Compound; Symmetry; System; Theory; Remark; Formation energy [eV]
WMoS2Te2; P3m1; neutral molybdenum-on-tungsten antisite defect (Mo_W) (next to 6 Te), 36-atom supercell, referenced to the pure elements; rSCAN; doubtful: it includes the strain energy of another functional's geometry; -0.7